Simulation summary

When Bi_In in rhombohedral indium gallium zinc oxide (ZnInGaO4) (space group R3m) (chemical potentials referenced to the elemental phases) is calculated with rev-vdW-DF2 with HSE06 band edges (remark: not checked against measurements), the formation energy with Fermi level in mid gap is 1.58 eV and the most stable charge with Fermi level in mid gap is 1 e.

When Gd_Y in bixbyite yttria (Wyckoff 24d, CN = 6 (O), d_avg = 2.28 Å, μi = μi(elemental phase)) is calculated with r2SCAN with HSE06 band edges (remark: the guest's 4f shell is frozen; not checked against measurements), the formation energy with Fermi level in mid gap is 0.33 eV and the most stable charge with Fermi level in mid gap is 0.00 e.

When F_i in monoclinic boron carbide (B4C) (space group Cm) (chemical potentials referenced to the elemental phases) is calculated with HSE06 (remark: a lower state may be missing; not checked against measurements), the formation energy with Fermi level in mid gap is 0.38 eV, the most stable charge with Fermi level in mid gap is 1 e, the formation energy with Fermi level at valence band top (charge +1) is -1.52 eV and the formation energy with Fermi level at valence band top (charge -1) is 4.25 eV.

We ran rev-vdW-DF2 with HSE06 band edges on Sn_Ta in orthorhombic tantalum(V) nitride (8f Wyckoff site, 6 N neighbours at a mean 2.09 Å, elemental reservoirs) (remark: not checked against measurements) and found that its formation energy with Fermi level in mid gap is 5.00 eV and its most stable charge with Fermi level in mid gap is -1 e.

When Sn on Ga's site in GaAl7N8 (space group Cm) (an ordered alloy, with the pure elements as reservoirs) is calculated with r2SCAN with HSE06 band edges (remark: not checked against measurements), the formation energy with Fermi level in mid gap is 2.21 eV and the most stable charge with Fermi level in mid gap is 1 e.

We ran HSE06 on Ga_Ca in cubic calcium fluoride (chemical potentials referenced to the elemental phases) (remark: not checked against measurements) and found that its formation energy with Fermi level in mid gap is 5.21 eV, its most stable charge with Fermi level in mid gap is 1 e, its formation energy with Fermi level at valence band top (charge +1) is 0.49 eV and its formation energy with Fermi level at valence band top (charge -1) is 12.24 eV.

We ran rev-vdW-DF2 with HSE06 band edges on P_Sb in orthorhombic antimony triselenide (space group Pnma) (4c Wyckoff site, 6 Se neighbors at an average of 2.95 Å, chemical potentials referenced to the elemental phases (Δμi = 0)) (remark: not checked against measurements) and found that its formation energy with Fermi level in mid gap is 0.78 eV and its most stable charge with Fermi level in mid gap is 0.00 e.

When Na_Si in zincblende silicon carbide (chemical potentials referenced to the elemental phases) is calculated with rev-vdW-DF2 with HSE06 band edges (remark: not converged with the cell's size; not checked against measurements), the formation energy with Fermi level in mid gap is 7.24 eV and the most stable charge with Fermi level in mid gap is 0.00 e.

When Ta_Ge in α-germanium monoselenide (space group Pnma) (chemical potentials referenced to the elemental phases) is calculated with HSE06 (remark: a hybrid suits this metal reservoir poorly; not checked against measurements), the formation energy with Fermi level in mid gap is 0.94 eV, the most stable charge with Fermi level in mid gap is 0.00 e, the formation energy with Fermi level at valence band top (charge +3) is -0.30 eV, the formation energy with Fermi level at valence band top (charge +2) is -0.04 eV, the formation energy with Fermi level at valence band top (charge +1) is 0.34 eV and the formation energy with Fermi level at valence band top (charge 0) is 0.94 eV.

When Ru_Mo in 3R-molybdenum disulphide (space group R3m) (chemical potentials referenced to the elemental phases) is calculated with HSE06 (remark: a hybrid suits this metal reservoir poorly; not checked against measurements), the formation energy with Fermi level in mid gap is 2.77 eV, the most stable charge with Fermi level in mid gap is 0.00 e, the formation energy with Fermi level at valence band top (charge +1) is 2.45 eV and the formation energy with Fermi level at valence band top (charge 0) is 2.77 eV.

When Hf_Ge in α-quartz germania (chemical potentials referenced to the elemental phases) is calculated with r2SCAN with HSE06 band edges (remark: not checked against measurements), the formation energy with Fermi level in mid gap is -4.85 eV and the most stable charge with Fermi level in mid gap is 0.00 e.

We ran r2SCAN+rVV10 with HSE06 band edges on Na on Ge's site in alpha-GeTe (space group R3m) (with the pure elements as reservoirs) (remark: not checked against measurements) and found that its formation energy with Fermi level in mid gap is -1.93 eV and its most stable charge with Fermi level in mid gap is -1 e.

We ran r2SCAN+rVV10 with HSE06 band edges on Ni on Al's site in In3AlAs4 (space group P-43m) (an ordered alloy, with the pure elements as reservoirs) (remark: not checked against measurements) and found that its formation energy with Fermi level in mid gap is 2.22 eV and its most stable charge with Fermi level in mid gap is 0.00 e.

We ran HSE06 on Sr_Al in aluminum nitride (AlN) (chemical potentials referenced to the elemental phases) (remark: a lower state may be missing; not checked against measurements) and found that its formation energy with Fermi level in mid gap is 4.80 eV, its most stable charge with Fermi level in mid gap is -1 e, its formation energy with Fermi level at valence band top (charge +2) is 5.50 eV, its formation energy with Fermi level at valence band top (charge +1) is 5.63 eV, its formation energy with Fermi level at valence band top (charge 0) is 6.30 eV and its formation energy with Fermi level at valence band top (charge -1) is 7.60 eV.

When Ar_i in rutile titania (chemical potentials referenced to the elemental phases) is calculated with HSE06 (remark: a lower state may be missing; the guest may have taken a host atom's site; not checked against measurements), the formation energy with Fermi level in mid gap is 6.70 eV, the most stable charge with Fermi level in mid gap is 2 e and the formation energy with Fermi level at valence band top (charge +2) is 3.30 eV.

We ran rev-vdW-DF2 with HSE06 band edges on Ag_i in alpha-quartz silicon dioxide (chemical potentials referenced to the elemental phases) (remark: a lower state may be missing; not checked against measurements) and found that its formation energy with Fermi level in mid gap is 2.65 eV and its most stable charge with Fermi level in mid gap is 1 e.

We ran HSE06 on La_Nb in rhombohedral LN (space group R3c) (chemical potentials referenced to the elemental phases) (remark: a hybrid suits this metal reservoir poorly; not checked against measurements) and found that its formation energy with Fermi level in mid gap is 2.10 eV, its most stable charge with Fermi level in mid gap is -2 e, its formation energy with Fermi level at valence band top (charge +4) is -1.99 eV, its formation energy with Fermi level at valence band top (charge +2) is 0.50 eV and its formation energy with Fermi level at valence band top (charge -2) is 7.33 eV.

We ran rev-vdW-DF2 with HSE06 band edges on Cr_Ga in CuAu-ordered Ga0.5Al0.5As (space group P-4m2) (ordered compound, μi set to the pure elements) (remark: not checked against measurements) and found that its formation energy with Fermi level in mid gap is 1.84 eV and its most stable charge with Fermi level in mid gap is 0.00 e.

When N on O's site in rutile SnO2 (space group P42/mnm) (with the pure elements as reservoirs) is calculated with r2SCAN with HSE06 band edges (remark: not checked against measurements), the formation energy with Fermi level in mid gap is 4.60 eV and the most stable charge with Fermi level in mid gap is 0.00 e.

When interstitial Mg in zinc-blende AlAs (space group F-43m) (with the pure elements as reservoirs) is calculated with r2SCAN with HSE06 band edges (remark: a lower state may be missing; not checked against measurements), the formation energy with Fermi level in mid gap is 1.16 eV and the most stable charge with Fermi level in mid gap is 2 e.

We ran r2SCAN with HSE06 band edges on Na_i in m-zirconium dioxide (chemical potentials referenced to the elemental phases) (remark: a lower state may be missing; not checked against measurements) and found that its formation energy with Fermi level in mid gap is 0.67 eV and its most stable charge with Fermi level in mid gap is 1 e.

When interstitial Na in zinc-blende GeSi (space group F-43m) (with the pure elements as reservoirs) is calculated with HSE06 (remark: a lower state may be missing; not checked against measurements), the formation energy with Fermi level in mid gap is 1.55 eV, the most stable charge with Fermi level in mid gap is 1 e and the formation energy with Fermi level at valence band top (charge +1) is 1.00 eV.

We ran HSE06 on Ta_Al in monoclinic Al7BN8 (space group Cm) (ordered alloy, 4b site with 4 N nearest neighbors at an average distance of 1.90 Å, chemical potentials set to those of the pure elements) (remark: a hybrid suits this metal reservoir poorly; not checked against measurements) and found that its formation energy with Fermi level in mid gap is 1.90 eV, its most stable charge with Fermi level in mid gap is 2 e, its formation energy with Fermi level at valence band top (charge +2) is -3.16 eV, its formation energy with Fermi level at valence band top (charge +1) is 0.04 eV, its formation energy with Fermi level at valence band top (charge 0) is 3.52 eV and its formation energy with Fermi level at valence band top (charge -1) is 7.68 eV.

We ran rev-vdW-DF2 with HSE06 band edges on interstitial C in B-Nb2O5 (space group C2/c) (with the pure elements as reservoirs) (remark: a lower state may be missing; not checked against measurements) and found that its formation energy with Fermi level in mid gap is -1.24 eV and its most stable charge with Fermi level in mid gap is 4 e.

When Zn on Mo's site in 2H-MoSe2 (space group P63/mmc) (with the pure elements as reservoirs) is calculated with HSE06 (remark: a hybrid suits this metal reservoir poorly; not checked against measurements), the formation energy with Fermi level in mid gap is 4.18 eV, the most stable charge with Fermi level in mid gap is -1 e, the formation energy with Fermi level at valence band top (charge 0) is 4.78 eV, the formation energy with Fermi level at valence band top (charge -1) is 4.89 eV and the formation energy with Fermi level at valence band top (charge -2) is 5.99 eV.

We ran r2SCAN with HSE06 band edges on Y_Li in ferroelectric lithium tantalate (space group R3c) (chemical potentials referenced to the elemental phases) (remark: not checked against measurements) and found that its formation energy with Fermi level in mid gap is -4.22 eV and its most stable charge with Fermi level in mid gap is 2 e.

When Y_Zr in triclinic ordered Hf0.5Zr0.5O2 (space group P-1) (ordered compound, μi set to the pure elements) is calculated with rev-vdW-DF2 with HSE06 band edges (remark: not checked against measurements), the formation energy with Fermi level in mid gap is 0.67 eV and the most stable charge with Fermi level in mid gap is -1 e.

We ran HSE06 on S_Ge in tetragonal ordered Ge0.25Si0.75 (space group P-4m2) (ordered compound, μi set to the pure elements) (remark: not checked against measurements) and found that its formation energy with Fermi level in mid gap is 1.35 eV, its most stable charge with Fermi level in mid gap is 1 e, its formation energy with Fermi level at valence band top (charge +2) is 0.47 eV, its formation energy with Fermi level at valence band top (charge +1) is 0.89 eV and its formation energy with Fermi level at valence band top (charge 0) is 1.52 eV.

When Au_Hf in o-hafnia (space group Pca2_1) (chemical potentials referenced to the elemental phases) is calculated with HSE06 (remark: a hybrid suits this metal reservoir poorly; not checked against measurements), the formation energy with Fermi level in mid gap is 11.60 eV, the most stable charge with Fermi level in mid gap is -1 e, the formation energy with Fermi level at valence band top (charge +1) is 11.85 eV, the formation energy with Fermi level at valence band top (charge 0) is 13.12 eV, the formation energy with Fermi level at valence band top (charge -1) is 14.63 eV and the formation energy with Fermi level at valence band top (charge -2) is 17.69 eV.

We ran rev-vdW-DF2 with HSE06 band edges on Ba_Ga in gallium(III) arsenide (GaAs) (chemical potentials referenced to the elemental phases) (remark: not converged with the cell's size; not checked against measurements) and found that its formation energy with Fermi level in mid gap is 1.37 eV and its most stable charge with Fermi level in mid gap is -1 e.

When Cu on In's site in wurtzite InN (space group P63mc) (with the pure elements as reservoirs) is calculated with r2SCAN with HSE06 band edges (remark: an unsure finite-size correction; not checked against measurements), the formation energy with Fermi level in mid gap is 3.14 eV and the most stable charge with Fermi level in mid gap is 1 e.

We ran r2SCAN with HSE06 band edges on Mo_i in zincblende boron nitride (chemical potentials referenced to the elemental phases) (remark: a lower state may be missing; not converged with the cell's size; not checked against measurements) and found that its formation energy with Fermi level in mid gap is 18.06 eV and its most stable charge with Fermi level in mid gap is 0.00 e.